First-principles data

formula  space group  case  functional  work function [eV]
NdCo3Si2  P6/mmm  (30-31) surface, no spin  r2SCAN  3.87
BaTaO3 (111)  Pm-3m, cubic  -  r2SCAN+rVV10  2.57
TiV5W3Ag  Cmme  (001) surface  r2SCAN  3.93
Li2PtAl2 (01-13)  P-3m1, trigonal  -  r2SCAN  3.02
ScTiGe (001)  P4/nmm, tetragonal  -  PBEsol  3.16
BaAg2Al3 (11-21)  P6/mmm, hexagonal  -  r2SCAN  3.46
cubic Laves phase ZrW2 (331)  -  -  r2SCAN  3.73
Sr3Ni3GeP2 (100)  Cmc21, orthorhombic  ISPIN = 1  r2SCAN  1.41
ReCoP  Pnma  (101) surface  r2SCAN  4.67
YThCu6Be4 (11-24)  P6/mmm, hexagonal  -  r2SCAN  3.73
Zr4SnC3 (10-12)  P63/mmc, hexagonal  -  PBEsol  3.46
Hf2GaGe (111)  Pmma, orthorhombic  -  r2SCAN  4.42
Pt3Al (201)  P4/mbm, tetragonal  -  r2SCAN  5.06
Ta6Ga2Ge9As (001)  C2, monoclinic  -  r2SCAN  4.30
Mn3Co2As5 (01-12)  R-3m, rhombohedral  -  r2SCAN  4.85
LiPd2Sn (110)  Fm-3m, cubic  -  r2SCAN  4.24
LaNiGe3 (110)  I4mm, tetragonal  ISPIN = 1  r2SCAN  3.94
Mo2Au2CO2  R-3m  (0001) surface  r2SCAN  7.31
Pt2Zn (10-1)  P2/m, monoclinic  -  r2SCAN  5.24
Lu2CuAl (111)  P4/mmm, tetragonal  -  PBEsol  3.35
MnGaAl2 (101)  I4/mmm, tetragonal  -  r2SCAN  4.34
Zr2N (101)  P42/mnm, tetragonal  -  r2SCAN  3.04
NiPdCuIn (111)  Pmmm, orthorhombic  ISPIN = 1  r2SCAN  4.65
MgPtSi (20-21)  P-62m, hexagonal  -  r2SCAN  4.21